1. Sr3LaP3 in P2_13, cubic, at 600 K: r2SCAN+rVV10 frequency at 50% cumulative lattice thermal conductivity for 100 nm grains 44 cm⁻¹, frequency at 90% cumulative lattice thermal conductivity for 100 nm grains 118 cm⁻¹